crystal	space group	case	theory	remark	result
bilayer of a-Al₂O₃ on top of a-InGaZnO₄	-	O atom (bonded to 1 H at 0.97 Å, 1 Al at 1.94 Å and 1 Ga at 1.95 Å; bonded to the added H; 0.8 Å into the amorphous InGaZnO4 from the interface) at a Ga vacancy with added 2 H (charge +1; 2.0 Å into the amorphous InGaZnO4 from the interface) in a stack	PBEsol ΔSCF on HSE06 geometries	atoms' shifts narrowly missed their lab check; one small model of the interface; includes a wider rearrangement of the stack; a lower structure may be missing	O 1s chemical shift from the average binding energy in the bulk-like region of the amorphous InGaZnO₄ in the absence of the defect 1.23 eV; O 1s binding energy shift due to initial-state effects, relative to the line averaged over the interior of the amorphous InGaZnO₄ before the defect is introduced -0.11 eV; screening contribution to the O 1s binding-energy shift with respect to the average inside the a-InGaZnO₄ without the defect 1.34 eV
OZn	-	Se_O, charge +2, atom: O with 1 Se at 1.94 Å and 3 Zn at 2.02 to 2.12 Å, 1.9 Å from the defect	r2SCAN ΔSCF	such values missed their lab check; less sure, as charge may have moved towards the hole	O 1s core-level shift relative to the perfect crystal 1.71 eV; core-hole screening component of the oxygen 1s XPS chemical shift vs. the defect-free crystal -0.66 eV
bilayer of a-Al₂O₃ on top of a-InGa₃Zn₂O₈	-	O atom (bonded to 2 Ga at 1.85 to 1.89 Å and 1 Zn at 2.07 Å; 1.0 Å into the amorphous InGa3Zn2O8 from the interface) in a stack	HSE06 ΔSCF	atoms' shifts narrowly missed their lab check; one small model of the interface	O 1s binding energy shift relative to the average inside the amorphous InGa₃Zn₂O₈ -0.22 eV
non-crystalline InGaZnO₄	-	O atom (neighbours Ga at 1.87 Å (which has 4 O), Zn at 1.90 Å (3 O), Zn at 1.99 Å (4 O), In at 2.36 Å (5 O); 2.94 Å from the defect) at an O vacancy (charge +2; the missing O was bonded to 1 Ga and 2 Zn; nearest metals Zn at 2.6 Å, Zn at 2.8 Å, Zn at 2.9 Å, Ga at 2.9 Å and Ga at 3.5 Å)	HSE06 ΔSCF on r2SCAN geometries	not checked against measurements; a learned potential made the glass; without the cell's charged background, about 0.2 eV higher per unit of positive charge	XPS chemical shift ΔE_b of the O 1s level relative to its mean in the defect-free film 0.87 eV
α-cristobalite SiO₂(101) slab with single (Q3) silanols at a coverage of 4.9 nm⁻²	-	O atom (in C3H10NOSi; bonded to H and Si; accepting an H bond from O, donating an H bond to O) of the adsorbed product of the step O-SiMe2(NMe2)* + H2O → O-SiMe(NMe2)(OH)* + CH4 (earlier: SiMe2(NMe2)2 binds at O-H and loses NMe2 as HNMe2), coverage 0.61 per nm²	r2SCAN ΔSCF on r2SCAN+rVV10 geometries	not checked against measurements; the product may have lower forms	O 1s binding energy shift relative to O bonded to 2 H in gas-phase H₂O -1.72 eV; O 1s initial-state shift vs. O bound to 2 H in H₂O(g) 0.51 eV; screening term in ΔE_B(O 1s) relative to O bound to 2 H in H₂O(g) -2.23 eV
amorphous In-Ga-Zn oxide (In:Ga:Zn = 2:2:1)	-	O atom (neighbours Ga at 1.84 Å (which has 4 O), In at 2.17 Å (6 O), In at 2.22 Å (6 O)), defect-free, quenched sample 3	r2SCAN ΔSCF	not checked against measurements; a learned potential made the glass	XPS chemical shift ΔE_b of the O 1s level relative to its mean in the defect-free film -0.18 eV
amorphous Ga-Zn-O with Ga:Zn = 1:5	-	O atom (of a hydroxyl; neighbours Zn at 1.97 Å (which has 4 O), Zn at 2.05 Å (4 O), Zn at 2.06 Å (4 O); H at 0.980 Å; 0.98 Å from the defect) at interstitial H (charge -1; as a hydroxyl; nearest metals Zn at 2.5 Å, Zn at 2.6 Å, Zn at 2.7 Å, Zn at 3.0 Å and Zn at 3.0 Å)	LAK ΔSCF on r2SCAN geometries	a learned potential made the glass; it may ionize in a larger cell; metals trap two of the electrons, and in HSE06 such forms are almost never as stable as charge +1; without the cell's charged background, about 0.2 eV higher per unit of positive charge	XPS chemical shift ΔE_b of the O 1s level relative to its mean in the defect-free film 1.62 eV
amorphous In-Ga oxide (In:Ga = 2:1)	-	O atom (neighbours Ga at 1.89 Å (which has 4 O), Ga at 1.89 Å (4 O), In at 2.27 Å (5 O), In at 2.47 Å (6 O)), defect-free, quenched sample 1	LAK ΔSCF on r2SCAN geometries	not checked against measurements; a learned potential made the glass	XPS chemical shift ΔE_b of the O 1s level relative to its mean in the defect-free film 1.06 eV
a-InGaZnO (In:Ga:Zn = 2:1:1)	-	O atom (neighbours Ga at 1.84 Å (which has 3 O), In at 2.13 Å (6 O), In at 2.15 Å (6 O); 3.07 Å from the defect) at an O vacancy (charge 0; the missing O was bonded to 1 In, 1 Ga and 1 Zn; nearest metals Zn at 1.5 Å, Ga at 1.7 Å, In at 2.1 Å, Ga at 2.9 Å and Zn at 3.5 Å)	LAK ΔSCF on r2SCAN geometries	not checked against measurements; a learned potential made the glass	XPS chemical shift ΔE_b of the O 1s level relative to its mean in the defect-free film -0.26 eV
SiO2 on Si(001) under 1.5% biaxial tension	-	O atom (bonded to 2 Si at 1.61 to 1.62 Å with an angle of 156°; 3.7 Å from the defect's centre; 2.1 Å into the amorphous SiO2 from the interface) at a Si dangling bond (backed by three Si) (charge 0; spin moment 1 μB; 0.9 Å into the Si from the interface) in a stack	r2SCAN ΔSCF on HSE06 geometries	atoms' shifts narrowly missed their lab check; one small model of the interface; the mean of any spin-split line	O 1s chemical shift from the average binding energy in the bulk-like region of the amorphous SiO₂ in the absence of the defect -0.09 eV
amorphous In-Ga oxide (In:Ga = 3:1)	-	O atom (of a hydroxyl; neighbours In at 2.12 Å (which has 5 O), In at 2.23 Å (6 O), In at 2.25 Å (6 O); H at 0.984 Å; 0.98 Å from the defect) at interstitial H (charge -1; as a hydroxyl; nearest metals In at 2.6 Å, In at 2.6 Å, In at 2.6 Å, In at 2.8 Å and In at 3.1 Å)	HSE06 ΔSCF on r2SCAN geometries	a learned potential made the glass; it may ionize in a larger cell; metals trap two of the electrons, and in HSE06 such forms are almost never as stable as charge +1; includes a lasting rearrangement of the glass; without the cell's charged background, about 0.2 eV higher per unit of positive charge	XPS chemical shift ΔE_b of the O 1s level relative to its mean in the defect-free film 1.19 eV
rutile SnO2	P42/mnm	Bi on Sn's site, charge +1, atom: O with 2 Sn at 2.09 Å and 1 Bi at 2.10 Å, 2.1 Å from the defect	PBEsol ΔSCF on r2SCAN geometries	such values missed their lab check	O 1s core-level shift relative to the perfect crystal 0.54 eV